DFT results

## CuAlBr4 [I-4]
DFT-PBEsol results
remark: without LO-TO splitting
ω_max(Γ): 379 1/cm

## GePBr [P63mc], at 3 GPa
r²SCAN+D3(BJ) results
remark: without LO-TO splitting
ω_max(Γ): 372 1/cm

## LiScNiSi [F-43m]
DFT (LDA) results
remark: without LO-TO splitting
ω_max(Γ): 469 1/cm

## Sc2AsBi [P4/mmm]
DFT-PBEsol results
remark: without LO-TO splitting
ω_max(Γ): 262 1/cm

## Na4IrS4 [C2/m]
DFT-r2SCAN results
remark: not the ground state; without LO-TO splitting
ω_max(Γ): 391 1/cm

## HfPd4Ga3 [R-3m]
DFT-PBEsol results
remark: without LO-TO splitting
ω_max(Γ): 226 1/cm

## Cu6AlSn [P-6m2]
SevenNet-l3i5 (machine-learned potential) results
remark: without LO-TO splitting
ω_max(Γ): 265 1/cm

## MnCo4Al2Ga [Pmmm]
PET-OMat-S (machine-learned potential) results
remark: without LO-TO splitting
ω_max(Γ): 353 1/cm